First-principles data

* hydroxylated m-HfO$_2$($\bar{1}$11) (2.3 terminal OH/nm², 2.3 bridging OH/nm²), bis(ethylcyclopentadienyl)ruthenium adsorbed on a full inhibitor layer of aniline (bound by aniline + OH* → C6H6N* + H2O; 4.6 per nm²), 1.31 nm² supercell: r2SCAN+rVV10 shortest H–C distance between the molecule and an inhibitor (H in the molecule, C in the inhibitor) 2.65 Å, height of the precursor's Ru relative to the undisturbed layer's topmost non-H atom 4.3 Å, net molecular charge in the adsorbed state (Bader partitioning) 0.00 e
* TiN (100), bare, bis(ethylcyclopentadienyl)ruthenium adsorbed on a full inhibitor layer of 1-octanethiol (bound by OctSH → C8H17S* + ½ H2; 5.6 per nm²), 1.78 nm² supercell: r2SCAN+rVV10 (remark: its electronic state is in doubt) shortest H–C distance between the molecule and an inhibitor (H in the molecule, C in the inhibitor) 2.62 Å, height of the precursor's Ru relative to the undisturbed layer's topmost non-H atom 4.4 Å, net molecular charge in the adsorbed state (Bader partitioning) 0.00 e